a-SiO₂, reaction Si-O + H2O → Si-OH + H-O of one molecule with one Si-O bond, at the bond with the lowest transition state found by r2SCAN+rVV10 (remark: barely checked against measurements; a learned potential made the glass; probably about 0.2 eV too low, to judge by coupled cluster on molecules; the attacked bond doesn't fully break) → barrier to reaction from the molecule's energetically most favourable state beside the bond 0.79 eV
otherwise H-terminated Si(110), reaction SnCl4(g) → SnCl3* + Cl* (dissociative adsorption) at two bonded surface atoms (bare Si and bare Si), 1.25 nm² cell by r2SCAN+rVV10 (remark: this method missed its lab check on barriers; no saddle was found) → activation barrier relative to the start of the reaction pathway 0.00 eV